DFT results

At the r²SCAN+U level, Ra₄YMn₃O₁₂ [R3̄m] shows a density of states at the Fermi energy of 0.60 per eV per atom. According to r²SCAN, Mg₃In₂Sn₃ [C2] has a per-atom electron population of the occupied Sn(5p) states of 2.9 and an occupied Sn 5p band center relative to the Fermi level of -2.89 eV.